Zr2NiP2 [P63/mmc] | DFT-r2SCAN | density: 6.27 g/cm³ | energy above competing phases: -45 meV/atom | cohesive energy: 5.98 eV/atom | states at Fermi level: 0.15 per eV per atom
Sr₂BaO₃ [P3̄m1, no. 164] | DFT-r2SCAN | volume: 18.5 Å³/atom
Co3Al2Ge2 [Immm] | DFT-r2SCAN | largest atomic moment: 0.74 μB | magnetisation: 0.17 T | size of the spin polarisation at Fermi level: 8 % | lead of parallel spins over the best other order: 12 meV per magnetic atom
Sn₃Zr₅S [P6₃/mcm, no. 193] | DFT-r2SCAN | shear modulus: 76 GPa | Young's modulus: 188 GPa
CrSmTeO₆ [P3̄1c, no. 163] | DFT-HSE06 | volume: 12.7 Å³/atom
Mo₄O₁₁ [Pc, no. 7] | r²SCAN+U | calculated least direct gap: 0.72 eV
GaFe₈ [R3̄, no. 148] | DFT-r2SCAN | energy of formation: -0.06 eV/atom
ordered Hf₀.₂₅Ti₀.₇₅ [P6/mmm, no. 191] | the RPA on formation and cohesion (on r²SCAN's orbitals) (remark: from hcp Ti) | formation energy by the RPA: 0.03 eV per atom
LiCa₂C₃H [P4/mbm, no. 127] | diffusion Monte Carlo on cohesion (with LDA's fixed nodes) | cohesive energy by diffusion Monte Carlo: 4.66 eV per atom
Sn₆Zn₃Ca₂ [Cmcm, no. 63], (110) surface | DFT-r2SCAN | surface energy: 0.71 J/m2
cubic K2SiH6 [Fm-3m], (111) surface | DFT-r2SCAN | surface energy: 0.17 J/m2
C15 Pt₂La, compare: mixture | RPBE against the same mixture relaxed again | energy in RPBE above the mixture of its competing phases: 18 meV per atom